Simulation summary

zinc-blende ZnS (F$\bar{4}$3m, #216), hydrogen interstitial, overall spin moment 1 μB when the defect charge is 0, 0 μB when it is -1; HSE06 + one-dimensional multiphonon theory (remark: one charge is never the lowest (negative U); such values missed their lab check badly, and real capture can be far faster); direct NMP electron capture cross section, 300 K, charge state 0: 1.3e-17 cm²; direct NMP electron capture cross section, 150 K, charge state 0: 3.4e-19 cm²; direct NMP electron capture cross section, 450 K, charge state 0: 9.9e-17 cm²; electron capture coefficient C$_n$ at 300 K by direct multiphonon capture, initial charge state 0: 3.3e-10 cm³/s; thermal activation energy of σ$_n$ near 300 K, electron capture at q = 0: 0.14 eV
tetragonal SrTiO3 (I4/mcm), Au on Ti's site, net spin 1 μB at charge 0 and 0 μB at charge -1; HISS + one-dimensional multiphonon theory with HSE06 coupling (remark: one charge is never the lowest (negative U); depends on the cell's size; may include a distortion of the host itself; such values missed their lab check badly, and real capture can be far faster); direct NMP electron capture cross section, 300 K, charge state 0: 8e-16 cm²
GaAs, selenium–vacancy complex (Se$_{As}$–v$_{As}$), μ$_{tot}$(q = -1) = 1 μB, μ$_{tot}$(q = -2) = 0 μB, q = -1 in a metastable atomic configuration; r2SCAN + one-dimensional multiphonon theory with HSE06 coupling (remark: one charge is never the lowest (negative U); the same atoms are lower as another defect; it has rearranged away from the named sites; other routes probably dominate; depends on where the coupling is taken; such values missed their lab check badly, and real capture can be far faster); direct NMP electron capture cross section, 300 K, charge state -1: 1.1e-23 cm²
monoclinic InGaZnO$_4$ (P2/m, #10), magnesium–fluorine complex (Mg$_{Zn}$–F$_{i}$), ordered-cation model, N↑ − N↓ equivalent to 2 μB at q = +1 and 1 μB at q = 0, q = 0 not in its lowest-energy configuration but a metastable one; HSE06 + one-dimensional multiphonon theory (remark: the same atoms are lower as another defect; the spin is unsure; the carrier changes its orbital on the way; from an extrapolated curve; other routes probably dominate; such values missed their lab check badly, and real capture can be far faster); direct NMP electron capture cross section, 300 K, charge state +1: 1.1e-17 cm²; direct NMP electron capture cross section, 150 K, charge state +1: 2e-18 cm²; direct NMP electron capture cross section, 450 K, charge state +1: 3.3e-17 cm²; electron capture coefficient C$_n$ at 300 K by direct multiphonon capture, initial charge state +1: 2.6e-10 cm³/s; thermal activation energy of σ$_n$ near 300 K, electron capture at q = +1: 0.07 eV; σ$_p$ (direct multiphonon, 300 K, q = 0): 2.6e-18 cm²
wurtzite AlN (P63mc), Ca on Al's site next to a vacancy of Al, net spin 2 μB at charge +2 and 1 μB at charge +1; HISS + one-dimensional multiphonon theory with HSE06 coupling (remark: the same atoms are lower as another defect; such values missed their lab check badly, and real capture can be far faster); σ$_p$ (direct multiphonon, 300 K, q = +1): 2.3e-18 cm²
4H-SiC, phosphorus–vacancy complex (P$_{Si}$–v$_{Si}$), hk configuration on the Si sublattice, M = 2 μB (q = +1) and 3 μB (q = 0), metastable geometry in the +1 charge state; DD-r2SCAN + one-dimensional multiphonon theory with HSE06 coupling (remark: the same atoms are lower as another defect; may be a broken-symmetry spin state; the spin is unsure; such values missed their lab check badly, and real capture can be far faster); σ$_p$ (direct multiphonon, 300 K, q = 0): 1.3e-17 cm²
2H-MoS2 (P63/mmc), interstitial H, net spin 0 μB at charge +1 and 1 μB at charge 0; DD-r2SCAN + one-dimensional multiphonon theory with HSE06 coupling (remark: one vibration describes it poorly; such values missed their lab check badly, and real capture can be far faster); σ$_p$ (direct multiphonon, 300 K, q = 0): 5.2e-15 cm²
anatase TiO$_2$ (I4$_1$/amd, #141), substitutional nickel on the titanium site, overall spin moment 1 μB when the defect charge is +1, 0 μB when it is 0; r2SCAN + one-dimensional multiphonon theory with HSE06 coupling (remark: the same atoms are lower as another defect; other routes probably dominate; such values missed their lab check badly, and real capture can be far faster); direct NMP electron capture cross section, 300 K, charge state +1: 2.4e-21 cm²